Simulation summary

amorphous SiO₂ with 4.1 OH per 100 Å² of surface, reaction O-[C4H12NSi]* + Hf(NEtMe)4 → O-Hf(NEtMe)3* + [C4H12NSi]NEtMe (Hf(NEtMe)4 = tetrakis(ethylmethylamido)hafnium) at a full inhibitor layer of bis(dimethylamino)dimethylsilane (bound by SiMe2(NMe2)2 + H* → SiC4H12N* + C2H7N; 2.1 per nm²), 1.45 nm² supercell
functional: r2SCAN+rVV10
remark: an unconfirmed saddle; one patch of a glass that a learned potential made; the slab has a lower form
transition-state Bader charge of the reacting O atom: -1.68 e
transition-state Bader charge of the reacting Si atom: 3.04 e
transition-state Bader charge of the reacting Hf atom: 2.39 e
transition-state Bader charge of the reacting N atom: -1.23 e

amorphous HfO₂ with 6.7 OH per 100 Å² of surface, reaction Hf(NEtMe)4 → HfC12H32N4(H)* (in which the surface's O-H bond parts, with what it took from the surface in brackets; Hf(NEtMe)4 = tetrakis(ethylmethylamido)hafnium) at a full inhibitor layer of bis(dimethylamino)dimethylsilane (bound by SiMe2(NMe2)2 + H* → SiC4H12N* + C2H7N; 1.7 per nm²), less one molecule per cell,, 1.19 nm² supercell
functional: r2SCAN+rVV10
remark: one patch of a glass that a learned potential made
transition-state Bader charge of the reacting O atom: -1.33 e
transition-state Bader charge of the reacting H atom: 0.57 e
transition-state Bader charge of the reacting Hf atom: 2.39 e
transition-state Bader charge of the reacting N atom: -1.23 e

amorphous Al₂O₃ with 7.2 OH per 100 Å² of surface, reaction O-H* + MoO2Cl2 → O-MoO2Cl* + HCl at a full inhibitor layer of methanesulfonic acid (bound by MeSO3H + OH* → CH3SO3* + H2O; 3.6 per nm²), less one molecule per cell,, 1.11 nm² supercell
functional: r2SCAN+rVV10
remark: one patch of a glass that a learned potential made; the slab has a lower form
transition-state Bader charge of the reacting O atom: -1.37 e
transition-state Bader charge of the reacting H atom: 0.52 e
transition-state Bader charge of the reacting Mo atom: 2.56 e
transition-state Bader charge of the reacting Cl atom: -0.61 e